Computed values

Within G₀W₀@r2SCAN, Ac2NI3 (C2/m) is found to have a calculated smallest vertical QP gap minus fundamental QP gap (G₀W₀ without e–h interaction) of 0.35 eV.